r²SCAN+rVV10 run on a (001) superlattice of anatase TiO2 and HfO2, 2 and 1 cation planes in turn, stress-free, space group C2/c (remark: not checked against measurements) finished: O-projected weight of the valence band edge = 0.97, fractional contribution of titanium to the conduction band edge = 0.93, fractional contribution of oxygen to the conduction band edge = 0.06
r²SCAN+rVV10 run on perovskite-type BaZrO3 with 1 Ca on the Zr sublattice and 1 vacancy on the O sublattice per 8 formula units, most stable of the arrangements considered, mechanically free, symmetry Pm (remark: not checked against measurements) finished: O-projected weight of the valence band edge = 0.93, fractional contribution of oxygen to the conduction band edge = 0.32, fractional contribution of zirconium to the conduction band edge = 0.24, fractional contribution of barium to the conduction band edge = 0.23, fractional contribution of calcium to the conduction band edge = 0.21